Calculated properties

Q: What does r2SCAN meta-GGA give for LaMgIr in Pnma, no. 62 (remark: metallic, and in good metals electrons carry most of the heat)?
A: The bulk over shear modulus is 2.82, the longitudinal sound speed is 3.73 km/s, the transverse sound speed is 1.83 km/s, the mean sound speed is 2.06 km/s, the Debye temperature is 217 K and the minimum lattice thermal conductivity is 0.52 W/(m K).

Task: estimate the r²SCAN+rVV10 result for NbMoSe<sub>4</sub> in P-6m2, no. 187.
Answer: bulk over shear modulus 1.68, longitudinal sound speed 3.66 km/s, transverse sound speed 2.11 km/s, mean sound speed 2.34 km/s, Debye temperature 250 K and minimum lattice thermal conductivity 0.57 W/(m K)